First-principles data

formula	symmetry	case	method	result
Au2 Ga2 Pd3	C2/m, No. 12	-	optB88-vdW	mean density of states in a window of roughly ±0.2 eV centred on E<sub>F</sub> 0.343 states/eV per atom
Ir7Ag	Fm-3m	-	BEEF-vdW	mean density of states in a window of roughly ±0.2 eV centred on E<sub>F</sub> 1.408 states/eV per atom
As2 Nb1 Sn2 Ti1	P4mm, No. 99	(001)-plane biaxial strain: +4.5%	DFT-PBEsol	mean density of states in a window of roughly ±0.2 eV centred on E<sub>F</sub> 0.485 states/eV per atom; elastic strain energy 55.52 meV/atom; direction-averaged in-plane stress σ<sub>ip</sub> (positive for tension) 9.020 GPa
Ag4 Sn1	C2/m, No. 12	(100)-plane biaxial strain: +2.4%	DFT-HSE06	mean density of states in a window of roughly ±0.2 eV centred on E<sub>F</sub> 0.215 states/eV per atom